Simulation summary

Crystal, Space group, Method, Remark, Formation energy [eV atom⁻¹]
Sc₅Ir₄Pd, P4/mmm, optB86b-vdW, doubtful: it includes the strain energy of another functional's geometry, -1.05